Simulation summary

r²SCAN+rVV10 gives the reaction C4H10O3P* + H2O → BuPO3H2 + OH* at a full inhibitor layer of butylphosphonic acid (bound by BuPO3H2 + OH* → PC4H10O3* + H2O; 3.3 per nm²) on a-HfO₂ (6.7 OH/nm²) (1.19 nm² supercell) (remark: one patch of a glass that a learned potential made) a r(O–Hf) for the bond formed, product structure of 1.97 Å.